NaW2O6 (Immm) was studied in r2SCAN+U (remark: the magnetic order is undecided), where its net magnetization equals 0.0 μB/atom. Within r2SCAN+rVV10, TiBeGe (P4/nmm) is found to have a net magnetization of 0.0 μB/atom. Within r²SCAN, CsCrCl₃ (C2/c) is found to have a net magnetization of 0.0 μB/atom. Within GGA-PBE, FeHf₂O₅ (Cmcm) is found to have a net magnetization of 0.0 μB/atom. Within r2SCAN+rVV10, Tl₂PbSb₂Te₅ (R3m) is found to have a net magnetization of 0.0 μB/atom. Sc2Sb (P4/nmm) was studied in r²SCAN (remark: the magnetic order is undecided), where its net magnetization equals 0.1 μB/atom. Within HSE06, half-Heusler TiNiSn (F4̄3m) is found to have a net magnetization of 0.0 μB/atom. Within r²SCAN, LiMgN (F4̄3m) is found to have a net magnetization of 0.0 μB/atom. Within r²SCAN, Ba₂SrTeO₆ (I4/m) is found to have a net magnetization of 0.0 μB/atom. KPdO₂(NO₃) (P3) was studied in r²SCAN, where its net magnetization equals 0.0 μB/atom. RbAlTi₂O₆ (Immm) was studied in r2SCAN+rVV10, where its net magnetization equals 0.0 μB/atom. Within r²SCAN, EuPdGaSn (Cmc21) is found to have a net magnetization of 1.7 μB/atom. TlPbF3 (R3c) was studied in PBE0, where its net magnetization equals 0.0 μB/atom. Within r2SCAN+U, CoCrO₃ (R3̄) is found to have a net magnetization of 0.0 μB/atom. Within HSE06, Pb₂MgO₂Cl₂ (I4/mmm) is found to have a net magnetization of 0.0 μB/atom. Within r²SCAN, LiPdH₃ (Pm3̄m) is found to have a net magnetization of 0.0 μB/atom. Within r²SCAN, FeNiGe (Pnma) is found to have a net magnetization of 0.0 μB/atom. Within GGA-PBE, TiVCl6 (Pnn2) is found to have a net magnetization of 0.4 μB/atom. Within r2SCAN+rVV10, Rb₂Be₂O₃ (Cmce) is found to have a net magnetization of 0.0 μB/atom. KLaFeO₃Cl (P4/nmm) was studied in r2SCAN+U, where its net magnetization equals 0.0 μB/atom. Within r²SCAN, Al₂IrO₆ (P3̄1m) is found to have a net magnetization of 0.0 μB/atom. Within HSEsol, Rb3Sb7 (R3m) is found to have a net magnetization of 0.0 μB/atom. Zr₃Os₅Al (R3̄m) was studied in GGA-PBE, where its net magnetization equals 0.0 μB/atom. zavaritskite (BiOF) was studied in r2SCAN+D4, where its net magnetization equals 0.0 μB/atom. Li₅Ni₃O₈ (R3̄m) was studied in r2SCANh, where its net magnetization equals 0.1 μB/atom. Within r²SCAN, LuIr(BO₃)₂ (R3̄) is found to have a net magnetization of 0.0 μB/atom. Au₂O(SO₄) (Cmme) was studied in r2SCAN+rVV10, where its net magnetization equals 0.0 μB/atom. Bi₂HgTe₄ (P3̄m1) was studied in r2SCAN+rVV10, where its net magnetization equals 0.0 μB/atom. Within r²SCAN, Hf₃Ta₂N₄ (P6₃/mmc) is found to have a net magnetization of 0.0 μB/atom. chalcopyrite-type CuPN₂ was studied in GGA-PBE, where its net magnetization equals 0.0 μB/atom. Within HSE06+D3, Y₂BiO₄Cl (P4/mmm) is found to have a net magnetization of 0.0 μB/atom. Within r2SCAN+U, Tl₂Cr₃F₉ (P1) is found to have a net magnetization of 0.0 μB/atom.